Calculated properties

Calculations on cubic Au2Na (Fd-3m, cubic) with PBE yield an electronic density of states near the Fermi level (within about 0.2 eV) of 0.245 states/eV per atom.